Simulation summary

At the optB86b-vdW level, As2TeSeS (Cc) shows a ρ_calc of 4.48 g cm⁻³.
At the DFT-r2SCAN level, the (111) surface of tetragonal davemaoite (CaSiO3) shows a γ_surf of 0.88 J/m2.
According to DFT-r2SCAN, Co3 N5 W1 (P-1) (remark: the magnetic order is undecided) has a magnetic moment per atom of 0.00 μ_B/atom.
According to DFT-r2SCAN, Ba1 Ga3 La5 (Pnma) has a ΔEf of -0.44 eV per atom.
According to DFT-r2SCAN, ordered Sc3In0.5Ga0.5B (Fm-3m) has a bulk modulus B0 of 83 GPa.
According to r²SCAN+rVV10, Ti2SiS5 (P1) has a cell volume per atom of 20.4 Å^3/atom.
At the DFT-r2SCAN level, SrInRhO4 (Pmn21) shows a ρ_calc of 7.08 g cm⁻³, a formation energy ΔEcp relative to the most competing phases of 15 meV/atom and a cohesive energy of the solid of 4.91 eV per atom.
According to DFT-r2SCAN, ordered Sr1.5Ca0.5H3F (F-43m) has a calculated dE_g/d ln V of 1.75 eV, a dE_g/dP of -37.6 meV per GPa and a calculated derivative of the smallest direct bandgap with respect to ln V of 1.75 eV.